Calculations on a substrate-free HfO2 film 6 cation layers thick, cut parallel to the (100) plane of the monoclinic P21/c crystal (before adsorption) with HSE06 on r2SCAN+rVV10 geometries (remark: this method missed its lab check; the k-mesh can miss a band edge) yield a depth of the bulk valence band maximum below the average of the two surface vacuum levels of 8.68 eV. With rev-vdW-DF2//r2SCAN+rVV10, we obtain for the reaction Mo(NtBu)2(NMe2)2 → Mo(NtBu)2(NMe2)* + NMe2* (Mo(NtBu)2(NMe2)2 = bis(tert-butylimido)bis(dimethylamido)molybdenum) at a full inhibitor layer of acetylacetone (enol) (bound by Hacac → C5H7O2* + ½ H2; 3.3 per nm²) on bare Mo(110) (1.54 nm² cell) (remark: not checked against measurements; from a constrained structure, not a true saddle) a saddle-point energy relative to the isolated reactants of 5.02 eV, an energy barrier with respect to the adsorbed state of 5.67 eV and a ΔE‡ shift of the TS level by the inhibitor (inhibited − uninhibited, best site on each) of 9.04 eV. With rev-vdW-DF2, we obtain for the band of the N-H stretch of NH bonded to Al and Hf (one mode per cell) at the reacting site after the step N-H* + Hf(NEtMe)4 → N-Hf(NEtMe)3* + HNEtMe on AlN(10-10), with one NH2 on each top Al and one H on each top N (0.9 nm² cell) (remark: not checked against measurements; the product may have lower forms) an infrared intensity I_⊥ (per cell, field perpendicular to the surface plane) of 0.7 km/mol. Calculations on the reaction O-H* + Hf(MeCp)2Me(OMe) → O-Hf(MeCp)2(OMe)* + CH4 (Hf(MeCp)2Me(OMe) = methoxo(methyl)bis(methylcyclopentadienyl)hafnium) at a full inhibitor layer of (dimethylamino)trimethylsilane (bound by SiMe3(NMe2) + H* → SiC3H9* + C2H7N; 2.8 per nm²), less one molecule per cell, on amorphous SiO2 with 4.1 OH per nm² (1.45 nm² cell, gas at 10 Pa) with transition-state theory on ωB97M-V//r2SCAN+rVV10 (remark: not checked against measurements; one patch of a glass that a learned potential made; the slab has a lower form; with estimated vibrations) yield a log k (base 10, k in s⁻¹) for the surface reaction from the adsorbed state at 250 °C of -1.4. Calculations on the reaction RuCp2 → C10H9Ru* + H* (by C-H scission, with the H going to the surface's N; RuCp2 = bis(cyclopentadienyl)ruthenium) at a full inhibitor layer of bis(dimethylamino)dimethylsilane (bound by SiMe2(NMe2)2 → SiC4H12N* + C2H6N*; 1.1 per nm²) on bare TiN(100) (1.78 nm² cell) with r2SCAN+rVV10 yield an atoms-in-molecules (AIM) charge of the reacting Ti atom at the transition state of 1.87 e, an atoms-in-molecules (AIM) charge of the reacting N atom at the transition state of -1.75 e, an atoms-in-molecules (AIM) charge of the reacting C atom at the transition state of -0.43 e and an atoms-in-molecules (AIM) charge of the reacting H atom at the transition state of 0.35 e. Calculations on the solution-phase reaction HF + SiF2(OH)(SiH3) → SiF3(OH) + SiH4 (solvent: water) (un-ionized molecules at 1 M in pure water, without explicit solvation) with LC-ωPBE-D3(BJ)/SMD//B3LYP-D4 (remark: checked against only a few measurements; the continuum hydrates HF too weakly) yield a G(products) − G(reactants) at 25 °C of -128.7 kJ/mol. With r2SCAN+rVV10//rev-vdW-DF2, we obtain for decomposition of adsorbed CCHCHCHCCCH2CO to adsorbed CH2CCCHCHCHC and adsorbed CO on the Rh(211) surface (remark: the same calculation in rev-vdW-DF2 missed its lab check; the slab's lower magnetic state isn't used) an activation energy (E_a) relative to the adsorbed reactant state of 0.42 eV. Calculations on the gas-phase dissociation Ti(NH2)2(NMe2)2⁻ → Ti(NH2)2(NMe2)⁻ + NMe2 with ωB97M-V//ωB97X-D3(BJ) (remark: not checked against measurements; a ground state's spin is unsure; spin-contaminated) yield a 0 K dissociation energy of 3.60 eV. Calculations on hydrogen interstitial defect in a-In-Ga-O, In/Ga = 3/1 (N = 180 atoms, sample 8) with HSE06 (relaxed in HSE06) + transition-state theory with r2SCAN prefactors (remark: a learned potential made the glass; the activation energy is too high, to judge by measurements) yield an activation energy for defect diffusion (charge +1, 100–400 °C) of 1.49 eV and a log10 of the diffusion prefactor in cm²/s (charge +1, 100 to 400 °C) of -1.6. With HISS, we obtain for H_i defect in amorphous In-Ga-Zn oxide, cation ratio In:Ga:Zn = 2:2:1 (N = 168 atoms, sample 2) (remark: a learned potential made the glass; not checked against measurements) a (+1/-1) CTL below the CBM (minimum-energy site for each charge, hydridic H only at -1) of -0.42 eV and a CTL (+1/-1) depth from the CBM, most stable site at each charge of -0.32 eV. With rev-vdW-DF2, we obtain for an ordered monolayer of the sulfonic acid C12H26O3S (R-SO3H → RSO3* + H*, R = dodecyl, H* on a surface anion) on bare monoclinic ZrO2(-111) (2.25 molecules per nm², 1 per cell) (remark: this kind of calculation missed its lab check; such changes were mostly too negative) a WF shift vs. uncoated substrate (flat-band vacuum-level step) of -1.08 eV. Calculations on the gas-phase dissociative ionization e⁻ + InCl(OMe) → In(OMe) + Cl⁺ + 2 e⁻ with PBE0-D3(BJ)//ωB97X-D3(BJ) (remark: not checked against measurements) yield a reaction threshold energy from thermochemistry at 0 K of 15.06 eV. With PBEsol (partly with r2SCAN force constants) + T-matrix and Boltzmann transport, we obtain for hydrogen on a lattice site in elemental silicon (Si) (charge state +1, off-site H (interstitial–vacancy-like), free-carrier scattering neglected, defect concentration 1×10²⁰ cm⁻³) (remark: the same calculation in r2SCAN missed its lab check on dopants that give free carriers; from a small supercell, whose images affect the defect strongly; rough, as an atom is too loosely held to be harmonic; sensitive to a small gap between the defect's levels) a κ_L (300 K, defect mass perturbation only) of 110 W/(m·K) and a κ_lat at 300 K with the defect modeled as a pure force-constant perturbation of 30.5 W/(m·K). With dielectric-dependent range-separated hybrid r2SCAN, we obtain for Cr on W's site beside an adatom of H in free-standing monolayer 2H-WS2 (remark: such values missed their lab check) a transition level ε(+/0) measured from the VBM of 0.54 eV, a transition level ε(+/0) measured down from the CBM of 2.39 eV, a position of the +1/0 defect transition level relative to E_vac of -5.89 eV, a transition level ε(0/-) measured from the VBM of 2.12 eV, a transition level ε(0/-) measured down from the CBM of 0.80 eV and a position of the 0/-1 defect transition level relative to E_vac of -4.31 eV. Calculations on a C atom (in C3H7O; bonded to 3 H and C; one of 2 alike) of reacted acetone (turned into C3H7O (with H from the slab, on Si)) on (2×1)-reconstructed Si0.5Ge0.5(100) with each dimer atom capped by a single H (adsorbed at an areal density of 0.82/nm²) with PBEsol ΔSCF on r2SCAN+rVV10 geometries (remark: not checked against measurements; one random arrangement of the alloy; other products may be lower) yield a core-level C 1s binding-energy shift (relative to C bonded to 3 H and C in gaseous acetone) of -1.78 eV. With PBEsol on HSE06 geometries, we obtain for a silicon vacancy in zinc-blende carborundum (3C polytype, charge -1, spin 3/2, about Td symmetry, nucleus: C with 3 Si at 1.83 Å, with the most spin, mean of 4 alike) an isotropic HFCC for ¹³C of 37.6 MHz, an anisotropic ¹³C HFC A_aniso (A∥ = A_iso + 2A_aniso) of 15.5 MHz and an atomic spin population (Voronoi partitioning) of 0.549 electrons. Calculations on the dissociation of adsorbed Ti(CH3)Cl into adsorbed Ti(CH3) and adsorbed Cl on the Si-terminated (021) surface of C49-TiSi2 (indexed with a < c < b) with optB88-vdW//rev-vdW-DF2 (remark: this method puts whole depositions too far uphill) yield a ΔE_rxn (species adsorbed separately) of 0.30 eV. With HSE06 on r2SCAN geometries, we obtain for an O atom (bonded to 1 In and 2 Ga; 2.82 Å from the defect) at an O vacancy holding one H (charge +1; as H on metal; the missing O was bonded to 2 In and 1 Ga; nearest metals In at 1.8 Å, In at 2.0 Å, Ga at 2.8 Å, In at 3.6 Å and Ga at 3.7 Å) in amorphous In-Ga oxide (In:Ga = 1:1) (remark: such values missed their lab check; a learned potential made the glass; includes a lasting rearrangement of the glass) an electric quadrupole coupling constant C_Q of the O-17 nucleus of 6.24 MHz. With HSE06 on r2SCAN geometries, we obtain for an In atom (bonded to 5 O; 3.79 Å from the defect) at interstitial H (charge -1; as a hydroxyl; nearest metals In at 2.6 Å, In at 2.7 Å, In at 3.0 Å, In at 3.1 Å and In at 3.2 Å) in glassy In2O3 (remark: such values missed their lab check, which had only other elements; a learned potential made the glass; it may ionize in a larger cell; metals trap two of the electrons, and in HSE06 such forms are almost never as stable as charge +1; includes a lasting rearrangement of the glass) a ¹¹⁵In quadrupolar coupling constant C_Q of 216 MHz. With optB88-vdW//rev-vdW-DF2, we obtain for the cyclopentadienyl complex [AlCp(CH3CH(CH2)CH3)2] on the (Al,Sc)-terminated Al3Sc(111) facet (remark: the same calculation in rev-vdW-DF2 missed its lab check) an E_form vs. Al(CH3CH(CH2)CH3)2Cp(g) of -1.68 eV and a formation energy E_f with respect to solid aluminum and gaseous CH4 and H2 of 8.99 eV. With r2SCAN+rVV10, we obtain for atomic bromine adsorbed on the clean (111) facet of Ir (areal density of adsorbates: 0.98 nm⁻²) (remark: this method missed its lab check) a ΔE_ads (negative means binding) of -3.15 eV and a binding energy relative to ½ Br2 (negative = more stable than ½ Br2) of -1.99 eV. Calculations on an O atom (neighbours Ga at 1.84 Å (which has 4 O), Ga at 1.90 Å (5 O), Ga at 1.91 Å (5 O); 3.94 Å from the defect) at an O vacancy holding two H (charge 0; as two H on metals; the missing O was bonded to 3 Ga; nearest metals Ga at 1.7 Å, Ga at 1.9 Å, Ga at 2.1 Å, Ga at 2.9 Å and Ga at 3.2 Å) in glassy Ga2O3 with DFT-r2SCAN (remark: not checked against measurements; a learned potential made the glass; with the core hole its sign may differ) yield an O 1s XPS binding energy shift (initial-state approximation) referenced to the mean of all O sites in the defect-free film of 0.28 eV and a ΔE_B(O 1s, initial state) with respect to the same site in the defect-free cell of -0.33 eV. Calculations on the etch step *AlCl + *OH + HF(g) + HF(g) → *AlCl-F + HF(g) + H2O(g) (HF turning OH into H2O, with a second HF as the proton's relay) on chlorinated α-Al2O3(0001), with 5.1 terminal Cl and 5.1 bridging OH per nm² (1.37 nm² cell) with rev-vdW-DF2//r2SCAN+rVV10 (remark: not checked against measurements) yield a reaction barrier measured from the adsorbed initial state of 1.23 eV and a ΔE_TS vs. isolated reactants of 0.34 eV. With scalar-relativistic PBE0, we obtain for a single gas-phase pair of neutral Ni and Ge atoms (unrestricted formalism, lowest electronic state obtained) (remark: unlike r2SCAN's) a N↑ − N↓ at 0.8 Å separation of 0.00.